DFT results

- GeC, sheet, two layers, parallel, C over C: rev-vdW-DF2 interlayer binding energy of the bilayer 0.173 J m⁻²
- Mg$_{2}$CdP$_{2}$ (space group P$\bar{4}$m2, #115): PBE+D3 formation energy per atom -0.35 eV per atom
- Zn$_{2}$SSe (space group P$\bar{4}$m2, #115): PET-OMat-S (machine-learned potential) formation energy per atom -0.76 eV per atom
- SrNaInHg (space group P4/mmm, #123), 2 + 2 superlattice: PET-OMat-S (machine-learned potential) formation energy per atom -0.32 eV per atom